{"compound": "CoFeSi", "space_group": "P6₃/mmc", "method": "GGA-PBEsol", "lowest ω_opt(Γ) (< 0 if imaginary) [cm⁻¹]": -95.56}
{"compound": "ordered TiNiSi₀.₅Ge₀.₅", "space_group": "P2₁/m", "system": "P = 12 GPa", "method": "r²SCAN", "a [angstrom]": 6.045, "unit cell dimension b [angstrom]": 3.605, "c lattice constant [angstrom]": 6.918, "mass per unit volume [g/cm^3]": 6.913, "⟨d_NN⟩ [angstrom]": 2.359, "shortest center-to-vertex distance in the Ni coordination polyhedron [angstrom]": 2.244}
{"compound": "Au₂Ge₂ScY", "space_group": "P3m1", "method": "PET-MAD-S 1.6 (machine-learned potential)", "volume per atom [Å3/atom]": 19.8}
{"compound": "IrNi₃Ti₄", "space_group": "R3̄m", "method": "SOGGA", "heat of formation [eV/atom]": -0.51}
{"compound": "ordered ZnS₀.₂₅Se₀.₇₅", "space_group": "Amm2", "method": "AM05", "directionally averaged hole effective mass (harmonic mean) [m_0]": 0.272}
{"compound": "AsGa₃In₃P₅", "space_group": "P3m1", "method": "GGA-PBEsol", "directionally averaged hole effective mass (harmonic mean) [m_0]": 0.137, "polycrystalline shear modulus in the Voigt-Reuss-Hill approximation [GPa]": 38.58, "Young's modulus (Voigt–Reuss–Hill average) [GPa]": 98.06, "elastic constant C11 [GPa]": 127.8, "elastic constant C12 [GPa]": 44.41}
{"compound": "Al₄CoFeIr₄Ni₂Zr₄", "space_group": "I4̄2m", "method": "GGA-PBEsol", "volume per atom [Å3/atom]": 14.8}
{"compound": "VSn2S4Se2", "space_group": "Cm", "system": "no spin", "method": "rVV10", "electronic density of states near the Fermi level (within about 0.4 eV) [states/eV per atom]": 0.488, "energy relative to the ferromagnetically initialized configuration [meV per V atom]": 40.31}